Computed values

When AcZnPO (#129) is calculated with DFT (r2SCAN), the volume is 19.4 Å³ per atom.